DFT results

Ba2MnB6O12 (space group R-3) by r²SCAN (remark: the magnetic order is undecided) → net magnetization 0.2 μ_B/atom
orthorhombic Ni₂Ca₃Ge₃ (space group Cmcm) by GGA-PBEsol → net magnetization 0.0 μ_B/atom
tetragonal SrCaO₄ (space group P4/mmm) by r²SCAN → net magnetization 0.0 μ_B/atom
orthorhombic Zn₂NI (space group Pnma) by r2SCAN+rVV10 → net magnetization 0.0 μ_B/atom